DFT results

4H-silicon carbide, nitrogen–oxygen defect pair (N_C–O_C), 4H polytype, charge +1, on the C site with 4 Si at 1.89 Å, atom: O with 3 Si at 1.79 to 1.83 Å, part of the defect by PBEsol ΔSCF on r2SCAN geometries (remark: such values missed their lab check) -> O 1s core-level binding energy shift relative to substitutional O on the C site in charge state +2 -1.05 eV
BaAg5 in P6/mmm, crystal structure from r2SCAN by DFT (r2SCAN) -> (ρ₀λ)_a, constant mean free path 21.0 ×10⁻¹⁶ Ω m², ρ₀λ product along c (constant mean free path approximation) 8.97 ×10⁻¹⁶ Ω m², ρ·λ (constant-MFP model, with ρ taken as 3/Tr σ) 14.5 ×10⁻¹⁶ Ω m²
YAl3N4 in Cm, hafnium replacing aluminum, ordered compound, not a random alloy, Wyckoff site 2a, 4 × N at d_avg = 1.95 Å by hybrid DFT (HSE06) (remark: a further charge may be stable; this method missed its lab check) -> max. stable charge state q 1 e, lowest thermodynamically stable charge state 0.00 e
a-In–Ga–Zn–O with cation ratio In:Ga:Zn = 10:1:1, In atom (bonded to 5 O; 2.51 Å from the defect) at an O vacancy holding one H (charge +1; as H on metal; the missing O was bonded to 4 In; nearest metals In at 2.2 Å, In at 2.2 Å, In at 2.5 Å, In at 3.1 Å and Zn at 3.4 Å) by HSE06 on r2SCAN geometries (remark: such values missed their lab check, which had only other elements; a learned potential made the glass) -> C_Q(¹¹⁵In) -400 MHz
H-terminated Si(110) (apart from the reaction site), band of the Si-H stretch of SiH bonded to Ge and two Si (one mode per cell) at the reacting site before the step GeH3* → GeH* + H2(g) (at two bonded surface atoms (Ge-GeH3 and Ge-H)), cell covering 1.3 square nanometres by DFT (PBEsol) (remark: not checked against measurements) -> IR intensity per cell with the field normal to the surface 7.2 km/mol
a-In-Ga-O (cation ratio In:Ga = 1:1), Ga atom (bonded to 5 O; 3.47 Å from the defect) at an O vacancy (charge +2; the missing O was bonded to 3 In and 1 Ga; nearest metals Ga at 2.0 Å, In at 2.3 Å, In at 2.5 Å, In at 2.7 Å and In at 3.3 Å) by HSE06 on r2SCAN geometries (remark: such values missed their lab check; a learned potential made the glass) -> ⁷¹Ga quadrupole coupling constant (C_Q) 17.7 MHz
SiF2CH3 adsorbed on Si-terminated PtSi(011) (axes b < a < c) by rev-vdW-DF2 (remark: this method missed its lab check) -> formation energy with CH4(g), SiH4(g), HF(g) and H2(g) as reference species -3.30 eV
[In(H2P2O7)(H2O)5]⁺ dissolved in water, octahedral, singlet, ligand bound by 1 phosphoryl O, protonated at phosphoryl O ×2; ligand, in any protonation state: pyrophosphate by ωB97M-V/SMD//B3LYP-D4 with no outer waters -> Wiberg bond order from In to the ligand's phosphoryl O 0.43, smallest WBI between In and a coordinated water molecule 0.30, maximum In–OH₂ Wiberg bond index 0.34